Simulation summary

Calculations on (cyclopentadienyl)tris(dimethylamido)hafnium adsorbed on a full inhibitor layer of butanoic acid (bound by nPrCOOH + NH2* → C4H7O2* + NH3; 4.3 per nm²) on a-Si3N4 with 4.3 NH2/nm² and 4.3 NH/nm² (surface cell area 1.16 nm²) with transition-state theory on r²SCAN+rVV10 (remark: not checked against measurements; one patch of a glass that a learned potential made; the slab has a lower form; with estimated vibrations) yield an Arrhenius activation energy of molecular desorption at 250 °C of 0.77 eV, a log10(A_des / s⁻¹) for molecular desorption at 250 °C of 19.1, a log10 k_des (k_des in s⁻¹) for desorption of the intact molecule at 150 °C of 9.9, a log10 k_des (k_des in s⁻¹) for desorption of the intact molecule at 250 °C of 11.7 and a log10 k_des (k_des in s⁻¹) for desorption of the intact molecule at 350 °C of 12.9.
With TASK on r²SCAN+rVV10 geometries, we obtain for a zero-bias junction of FE Hf0.5Zr0.5O2(001) (Pca2_1) with N-terminated MoN(0001) on both sides (8-cation-layer film, cation-ordered, MoN electrodes (NiAs structure) strained to the film's lattice, monodomain, sharp interfaces, polarization referenced to the cubic fluorite phase) (remark: the same calculation in r2SCAN+rVV10 missed its lab check; the electrode is strained by up to 8.1%; an electrode reconstructed; includes any change in the interface's bonding) a ΔΦB for electrons (P away from electrode − P toward electrode) of -0.43 eV.
With r²SCAN+rVV10, we obtain for RuCp2 adsorbed on bare rutile SnO2(110) (non-dissociative adsorption, θ = 0.78 nm⁻²) (remark: not checked against measurements; depends on the slab's thickness) an E_slab+ads − E_slab − E_ads,free of -1.30 eV.
With ωB97M-V/SMD//B3LYP-D4 with no outer waters, we obtain for the aqueous conversion of [SiO(H2SiO4)(H3SiO4)(OH)]²⁻ (tetrahedral, singlet, ligand bound by 2 O, protonated at O ×5) to [Si(H2SiO4)(H3SiO4)(OH)3]²⁻ (trigonal bipyramidal, singlet, ligand bound by 2 O, protonated at O ×5) (balanced by liquid water; ligand, in any protonation state: silicate) (remark: not checked against measurements) a ΔG° at 25 °C of 28.0 kJ mol⁻¹.
With HSE06 hybrid DFT, we obtain for a +2 charged peroxide defect (self-trapped holes) in amorphous indium gallium zinc oxide (In:Ga:Zn = 1:4:1) (on atoms within a few Å of an O site at the VBM, initially bonded to Ga (1.82 Å), Zn (2.00 Å) and In (2.12 Å)) (remark: a learned potential made the glass; not checked against measurements, and a related check on crystals missed; one site in one model) a (2+/0) level's depth below the conduction band minimum of 2.29 eV and a (2+/0) level relative to the valence band maximum of 0.53 eV.
Calculations on an isolated pair of neutral Mg and K atoms (lowest electronic state found, relative to the separate atoms) with scalar-relativistic CCSD(T) (remark: not checked against measurements) yield a pair interaction energy at an interatomic distance of 0.4 Å of 1096.9 eV, a pair interaction energy at an interatomic distance of 0.45 Å of 802.5 eV, a pair interaction energy at an interatomic distance of 0.5 Å of 591.4 eV, a pair interaction energy at an interatomic distance of 0.6 Å of 341.3 eV, a pair interaction energy at an interatomic distance of 0.7 Å of 213.5 eV and a pair interaction energy at an interatomic distance of 0.8 Å of 143.5 eV.
Calculations on a substitutional Te impurity at the Sb site in aluminum antimonide (defect charge +1, concentration 1e20 cm⁻³, carrier-phonon scattering not included) with HSE06 (partly with r²SCAN force constants) + T-matrix and Boltzmann transport (remark: the same calculation in r2SCAN missed its lab check on dopants that give free carriers; the defect's scattering is probably a little low) yield a relative reduction in κph (300 K) of 15 % and a defect-induced thermal resistivity at 300 K of 2.5 m K/kW.
With ωB97M(2) with measured sublimation enthalpies, we obtain for the reaction Ru(cod)(CO)3(g) + 2 CH3CH2OH(g) → Ru(s) + 2 CH3CHO(g) + 4 C2H4(g) + 3 CO(g) (cod: 1,5-cyclooctadiene) (remark: the same calculation in ωB97M-V missed its lab check) a reaction enthalpy ΔH at T = 298 K of 4.65 eV.
With transition-state theory on optB88-vdW//r²SCAN+rVV10, we obtain for the reaction O-H* + MoO2Br2 → O-MoO2Br* + HBr on amorphous WO3, OH coverage 4.1 nm⁻² (native WOx model) (A = 1.46 nm², P = 10 Pa) (remark: r2SCAN+rVV10 missed its lab check on sticking probabilities; one patch of a glass that a learned potential made) an activation energy of the reaction from the adsorbed state, from the local Arrhenius slope at 250 °C of 0.58 eV, a log10 of the first-order rate constant for reaction of the adsorbed species, in s⁻¹, at 250 °C of 6.5, a log10 of the reverse rate constant in s⁻¹ at 250 °C of 9.9 and a log10 of the reactive uptake coefficient at 250 °C of -3.8.
With r²SCAN-D4/SMD//B3LYP-D4, we obtain for the aqueous cleavage of the Si-Ge bond of Si(OSiH3)3-GeH3 (a cluster model of SiGe under its native oxide) by water (direct reaction in pure water with no adduct, 3 more waters included explicitly, alternative to the lowest route found) (remark: this method missed its lab check; ωB97M-V's barriers for Ge and SiGe are far above those from measured etch rates) a Gibbs free energy barrier at 25 °C (largest rise from the reactants or any preceding minimum) of 91.6 kJ mol⁻¹.
With HSE06 on r²SCAN geometries, we obtain for an In atom (bonded to 6 O; 3.92 Å from the defect) (the higher in coupling of 2 such) at an O vacancy holding one H (charge +1; as H on metal; the missing O was bonded to 2 In and 1 Ga; nearest metals Ga at 1.8 Å, In at 2.0 Å, In at 2.4 Å, Zn at 3.2 Å and Zn at 3.3 Å) in InGaZnO4 (amorphous, quench rate = 3 K/ps) (remark: such values missed their lab check, which had only other elements; a learned potential made the glass) a nuclear quadrupole interaction constant C_Q(¹¹⁵In) of 241 MHz.
Calculations on the model's 7 W atoms bonded to seven W and two O in the electrode in a stack of a-HfO2 between two W(110) contacts (6.2 extra O/nm²) with PBEsol on r²SCAN geometries (remark: atoms' shifts narrowly missed their lab check; one small model of the interface; the stack has a lower, rebuilt form) yield a mean ΔEB(W 4f) (initial state, relative to the electrode-interior mean) of 0.42 eV, a lowest initial-state W 4f chemical shift referenced to the mean peak position inside the electrode of 0.27 eV and a highest W 4f binding energy shift in the initial-state approximation, relative to the average binding energy in the electrode interior of 0.68 eV.
Calculations on P in place of one Co atom 4.1 Å below the Al/Co-terminated CoAl(110) surface with rev-vdW-DF2 yield a P z-coordinate relative to the top atoms of the clean slab (positive towards vacuum) of -3.79 angstrom, a Δr(P) relative to the lattice site of 0.38 angstrom, a distance from the phosphorus atom to its nearest aluminum neighbor of 2.40 angstrom, a distance from the phosphorus atom to its nearest cobalt neighbor of 2.53 angstrom, a Bader charge on P of -1.63 e and a Δr_max (host atoms) of 0.32 angstrom.
With optB88-vdW//rev-vdW-DF2, we obtain for CH4 on the (111) surface of nickel (remark: the same calculation in rev-vdW-DF2 missed its lab check on binding energies) a harmonic ΔG_ads at 200 °C, 10 Pa of 0.63 eV, a harmonic ΔG_ads at 300 °C, 10 Pa of 0.78 eV and a harmonic ΔG_ads at 400 °C, 10 Pa of 0.93 eV.
Calculations on cyclo[CH(SiI2)CHCHCHCH]* ⟶ cyclo[CH(SiI)CHCHCHCH]* + I* on NiSi2(111) with Si termination with RPBE//rev-vdW-DF2 yield an ETS − EIS, with the adsorbed reactant as initial state of 0.57 eV.
Calculations on the etch step (*Si)2GeF2 + F2(g) → (*Si)GeF3 + *SiF (F2 breaking the Ge-Si back bond; once the site has reacted with 1 F2; Ge in place of the reacting Si atom) on Si(100)-(2×1), with one F on each dimer atom (1.18 nm² cell) with HSE06-D3(BJ)//r²SCAN+rVV10 (remark: not checked against measurements; a ligand bridges two atoms, which the equation doesn't show; other bonds change too) yield a reaction energy ΔEr from the isolated reactants to the product of -5.61 eV.
Calculations on a C atom (bonded to H, O and C, and to Co of the surface) of intact adsorbed MeCHO on adsorbate-free Co(0001) (adsorption density 1.19 nm⁻²) with PBEsol ΔSCF on r²SCAN+rVV10 geometries yield a BE(C 1s) relative to the Fermi edge with single-line experimental calibration of 284.97 eV.
Calculations on MoOCl4 adsorbed on AlN(0001) with a mixed 3:1 NH2:NH3 termination, one group on every top Al atom (surface cell area 1.00 nm²) with transition-state theory on rev-vdW-DF2//r²SCAN+rVV10 (remark: not checked against measurements; an electron probably moves on adsorption; the adsorbed molecule is an ion; the polar slab has an unscreened field) yield an Arrhenius activation energy of molecular desorption at 250 °C of 0.64 eV, a log10 k_des (k_des in s⁻¹) for desorption of the intact molecule at 150 °C of 9.0, a log10 k_des (k_des in s⁻¹) for desorption of the intact molecule at 250 °C of 10.5, a log10 k_des (k_des in s⁻¹) for desorption of the intact molecule at 350 °C of 11.4 and a log10 k_des (k_des in s⁻¹) for desorption of the intact molecule at 450 °C of 12.1.
Calculations on an O atom (bonded to 2 Ga and 1 Zn; 3.71 Å from the defect) at interstitial H (charge -1; as a hydroxyl; nearest metals Ga at 2.4 Å, Ga at 2.4 Å, Ga at 2.5 Å, Ga at 2.5 Å and Ga at 2.6 Å) in Ga-Zn-O in the amorphous phase (Ga:Zn at. ratio 2:1) with r2SCAN meta-GGA (remark: such values missed their lab check; a learned potential made the glass; metals trap two of the electrons, and in HSE06 such forms are almost never as stable as charge +1) yield a NQCC C_Q for ¹⁷O of 4.20 MHz and a quadrupole asymmetry parameter η of 0.67.
With r²SCAN+rVV10, we obtain for the removal of one surface atom as Ni(g) on NiSi(010) (Pnma, b < a and b < c) with 28.3 H atoms per nm² adsorbed on the clean surface (1.13 nm² supercell) (remark: not checked against measurements; a rebuilt layer, which a real surface needn't reach; an upper bound; the starting surface has a lower form) a ΔE_rem (minimum over sites found, any ligands supplied by the surface) of 5.56 eV.
Calculations on Os on Si's site in alpha-quartz SiO2 [P3221] (in its lowest form at each charge) with HSE06 hybrid DFT (remark: the supercell may bias an open shell's anisotropy; not checked against measurements) yield a strain derivative of the defect formation energy, dE_f/dε, for biaxial tension in the (001) plane, q = -1, EF at the VBM of 9 meV/%, a dE_f/dε for uniaxial stress ∥ [100] (ε > 0 in tension, q = -1, EF = E_VBM, min. over orientations) of -66 meV/% and an upper limit over orientations of the formation energy vs. tensile strain slope, uniaxial stress along [100], charge -1, Fermi energy at the valence band edge of 41 meV/%.
Calculations on anatase TiO2 with 2 N for O and 1 O vacancy in 8 formula units (lowest arrangement found, stress-free) with DFT (PBEsol) (remark: the same calculation in r2SCAN+rVV10 missed its lab check; these methods wrongly put other TiO2 phases below rutile) yield an energy with the rutile phase taken as zero of -120.6 meV per formula unit.
Calculations on the Ge–vacancy complex (Ge_{Ga}–V_{Ga}) in gallium nitride (charge 0, spin 1, about C1 symmetry, nucleus: N with 3 Ga at 1.92 to 1.93 Å, with the most spin) with DD-PBE0 on HSE06 geometries yield a ¹⁴N isotropic hyperfine coupling constant of 16.7 MHz, a nitrogen-14 anisotropic hyperfine parameter (A∥ − a)/2 of 18.7 MHz, a ¹⁴N nuclear quadrupole coupling constant of 3.96 MHz and a net unpaired spin inside the atomic Voronoi polyhedron of 0.817 electrons.
With r²SCAN+rVV10//rev-vdW-DF2, we obtain for SiH3CH3 adsorbed on Si-terminated ZrSi2(021) (axes c < a < b) (remark: the same calculation in rev-vdW-DF2 missed its lab check) a chemisorption or physisorption energy (negative if bound) of -0.47 eV and a reaction energy to form it from the gases CH4, SiH4 and H2 of -0.21 eV.
Calculations on a substitutional Mn impurity at the La site in hexagonal lanthanum oxide (spin-polarized, total moment 3 μB at charge state +1 and 4 μB at charge state 0, not the lowest-energy structure but a metastable one at charge state +1) with r2SCAN meta-GGA (remark: one charge is never the lowest (negative U); may be a broken-symmetry spin state; such energies were too low in their lab check) yield an Eem for electron capture at q = +1 (vertical, if radiative) of 1.50 eV.
Calculations on Pd on C's site in 3C-SiC [F-43m] (charge +2) with HSE06 hybrid DFT (remark: from a small supercell, whose images affect the defect strongly) yield a Pd–Si interatomic distance (4 closest Si neighbours) of 2.22 angstrom and a Pd–Si bond-stretching stiffness for each of the 4 Si atoms closest to Pd of 13.7 eV/Å².
Calculations on the gas-phase dissociative ionization e⁻ + TiCl(NMe2)2 → TiCl(NMe2) + NMe2⁺ + 2 e⁻ with PBE0-D3(BJ)//ωB97X-D3(BJ) (remark: not checked against measurements; a ground state's spin is unsure; the ion is taken intact, though it has a lower isomer) yield a thermodynamic energy threshold E_thr at 0 K of 12.10 eV.
With r²SCAN+rVV10, we obtain for m-ZrO2 (space group P21/c) with substitutional Ga at 6.25% and Sc at 6.25% of cation sites plus charge-compensating vacancies at 3.12% of O sites (zero stress, one Zr28Ga2Sc2O62 special quasirandom structure (SQS)) (remark: not checked against measurements) a mean optical dielectric constant of 4.76.
Calculations on the aqueous cleavage of the Si-O bond of Si(OSi(OH)3)F2-OSi(OH)3 (a cluster model of SiO2) by H3PO4 (microsolvated by 3 extra waters, 1 mol/L etchant, associative route, not the most favorable path found) with ωB97M-V/SMD//B3LYP-D4 (remark: this method missed its lab check) yield a Gibbs free energy barrier at 25 °C (largest rise from the reactants or any preceding minimum) of 54.1 kJ mol⁻¹.
With RPBE on r²SCAN+rVV10 geometries, we obtain for Cu single atom on freestanding graphene with a one-hexagon pore whose 6 edge atoms are singly passivated by F (remark: the same calculation in r2SCAN+rVV10 missed its lab check; a lower state that displaces an atom of the sheet isn't counted) a −ΔE_ads at the most stable site, relative to the free atom of -0.08 eV and a ΔE at the most stable site, relative to an adatom on the defect-free sheet of -0.03 eV.
With ωB97M-V/SMD//B3LYP-D4, we obtain for the Si–Si oxidation reaction between the HO2⁻ anion and the Si(OH)2F–SiH3 molecular cluster model of silicon in water (microsolvated by 3 additional H2O, c(etchant) = 1 mol/L, oxidation in multiple steps) (remark: this method missed its lab check; the change with temperature is unreliable) a Gibbs free energy barrier at 80 °C (largest rise from the reactants or any preceding minimum) of 37.5 kJ mol⁻¹ and a log10 of the Eyring rate constant per bond (s⁻¹) at 80 °C and 1 M etchant of 7.3.
With rev-vdW-DF2, we obtain for C2H6* → C2H5* + H* on the Al-terminated θ-CuAl2(001) surface (remark: not checked against measurements) a reaction energy relative to isolated adsorbed species, without coadsorbate interactions of 0.25 eV.